According to r2SCAN ΔSCF, a Ga atom (with a share of the trapped electrons; neighbours O at 1.88, 1.89 and 1.90 Å; nearest metal Ga at 2.57 Å; 1.6 Å from the defect) at an O vacancy (charge 0; the missing O was bonded to 2 Ga and 2 Zn; nearest metals Ga at 1.5 Å, Ga at 1.6 Å, Zn at 2.5 Å, Zn at 3.3 Å and Zn at 3.6 Å) in a-InGaZnO4 (low density, 5.24 g/cc) (remark: not checked against measurements; a learned potential made the glass) has a Ga 2p binding energy relative to the average for gallium in the defect-free film of -0.34 eV.